{"compound": "cubic Fe3 Ge1", "space_group": "Fm-3m", "method": "r2SCAN meta-GGA", "DOS at EF [per eV per atom]": 0.71}
{"compound": "orthorhombic N4 Ni1 Sr1 Zr2", "space_group": "Cmcm", "method": "r2SCAN meta-GGA", "DOS at EF [per eV per atom]": 0.14}
{"compound": "orthorhombic Fe1 Ge1 Mn1", "space_group": "Pnma", "method": "r2SCAN meta-GGA", "DOS at EF [per eV per atom]": 0.31}
{"compound": "tetragonal Mo1 Pd4 Pt4", "space_group": "I4/mmm", "method": "r2SCAN meta-GGA", "DOS at EF [per eV per atom]": 0.76}
{"compound": "cubic Ga16 Hf6 Pd7", "space_group": "Fm-3m", "method": "r2SCAN meta-GGA", "DOS at EF [per eV per atom]": 0.16}
{"compound": "cubic Co1 In1 Nb1 Ru1", "space_group": "F-43m", "method": "r2SCAN meta-GGA", "DOS at EF [per eV per atom]": 0.42}
{"compound": "NbMn4Pt", "space_group": "F-43m", "method": "r2SCAN meta-GGA", "DOS at EF [per eV per atom]": 0.84}
{"compound": "monoclinic Cu2 Pd3 Y2", "space_group": "C2/m", "method": "r2SCAN meta-GGA", "DOS at EF [per eV per atom]": 0.41}